crystal, space group, case, theory, remark, result
"HfO2(-111) (monoclinic, hydroxylated, 2.3 terminal OH nm⁻² + 2.3 bridging OH nm⁻²)", -, "surface Hf atom (bonded to 6 O, and to O of the adsorbate; 1.9 Å below the adsorbate-free surface's top heavy atom; one of 4 alike) beside intact adsorbed Cr(CO)6, surface coverage 0.76 nm⁻²", r2SCAN on r2SCAN+rVV10 geometries, a bond of the surface opens, ground-state partial charge on Hf from Bader analysis 2.65 e; initial-state ΔBE(Hf 4f7/2) range across like atoms (max − min) 0.23 eV
"thermal Ru ALD (precursor: Ru(acac)2(CO)2, reactant: HCOOH, substrate: Ru(10-11))", -, "doses: 10 Pa for 2 s then 100 Pa for 10 s, with 5 s purges, acac: acetylacetonate", a mean-field microkinetic model on rev-vdW-DF2 (worse than guessing on published processes), "this model missed its lab check; the precursor already loosens a ligand as it lands; the model has no sink for the precursor's carbon, so any that stays limits growth; no growth of Ru, with solid C favoured; that may be false, as this functional puts deposition too far uphill", "net GPC (Ru, 100 °C) 0.00 atoms/nm²; net GPC (Ru, 200 °C) 0.00 atoms/nm²"
zinc-blende GaP, F-43m, "Rh on Ga's site, in its lowest form at each charge", DD-r2SCAN, the spin is unsure; not checked against measurements, "(0/-) charge transition level above the VBM 0.90 eV; shift per unit pressure of the (0/-1) defect level measured from the valence band edge, ET − EV 22 meV/GPa; d[EC − ε(0/-1)]/dP -40 meV/GPa"
amorphous InGaZnO4 bearing 6.9 OH groups per square nanometer, -, "O atom (in a molecule with no bond to the surface; bonded to H and O; donating an H bond to O; one of 2 alike) of intact adsorbed H2O2, surface coverage 0.86 nm⁻²", HSE06 ΔSCF on r2SCAN+rVV10 geometries, "its lab check passed, but had no case like this; one small patch, and a learned potential made the glass; the surface is metastable, as it has a lower form; less sure, as electrons probably drifted into a level that the hole pulls down", "O 1s BE (vs. E_vac of the adsorbate-free surface, one-point calibration to experiment) 538.08 eV; O 1s chemical shift referenced to the substrate's own O 1s line 3.54 eV"
ordered Hf0.5Zr0.5O2, #7, "N_{O}–Al_{Hf} complex, polar orthorhombic phase, Hf and Zr in alternate (001) planes, charge +3, spin 1/2, on the O site with 2 Hf and 1 Zr at a mean 2.11 Å, about C1 symmetry, nucleus: O with 1 N at 1.32 Å, 1 Hf at 2.16 Å and 1 Zr at 2.54 Å, 1.32 Å from the atom with the most spin", r2SCAN on HSE06 geometries, -, nuclear quadrupole coupling constant of ¹⁷O -11.5 MHz; site spin magnetisation (Voronoi-cell integration) 0.224 electrons
an interstitial O2 molecule in amorphous In-Zn oxide (In:Zn = 1:2), -, "Fermi level at the conduction band minimum, against O2 gas", HSE06, "a learned potential made the glass; not checked against measurements, and a related check on crystals missed; without dispersion", standard deviation of the formation energy across sites adjacent to voids in charge state 0 0.52 eV
amorphous indium gallium zinc oxide with an atomic ratio of In:Ga:Zn = 1:4:1, -, "Ga atom (with a share of the trapped electrons; neighbours O at 1.83, 1.88 and 1.94 Å; nearest metal Zn at 2.40 Å; 1.74 Å from the defect) at an O vacancy (charge 0; the missing O was bonded to 1 Ga and 2 Zn; nearest metals Zn at 1.5 Å, Ga at 1.7 Å, Zn at 1.9 Å, Ga at 3.2 Å and In at 3.6 Å)", r2SCAN, a learned potential made the glass; includes a lasting rearrangement of the glass, defect-induced increase in the s-electron population of the atom's sphere 0.08
gaseous InH2(tBu), -, name: (tert-butyl)dihydridoindium, G0W0@ωB97X-D3(BJ)//ωB97X-D3(BJ), not checked against measurements, "EB of occupied level 8 (numbered from the HOMO, degenerate levels grouped) 15.7 eV; EB of occupied level 9 (numbered from the HOMO, degenerate levels grouped) 17.9 eV; EB of occupied level 10 (numbered from the HOMO, degenerate levels grouped) 22.2 eV; EB of occupied level 11 (numbered from the HOMO, degenerate levels grouped) 24.1 eV; EB of occupied level 12 (numbered from the HOMO, degenerate levels grouped) 24.4 eV; EB of occupied level 13 (numbered from the HOMO, degenerate levels grouped) 25.2 eV"